Calculated properties

Rb2CuAuI4Br2 (Fmmm) by HSE06 hybrid DFT => mean nearest-neighbor distance dNN(Br) 2.459 angstrom